Simulation summary

In3Co2Zr3 (No. 189) by GGA-PBEsol → elastic constant C33 177.5 GPa, elastic constant C44 74.08 GPa, Poisson's ratio (Hill average) 0.288, longitudinal speed of sound in a polycrystal 5.053 km/s, transverse speed of sound in a polycrystal 2.759 km/s, elastic Debye temperature 347.4 K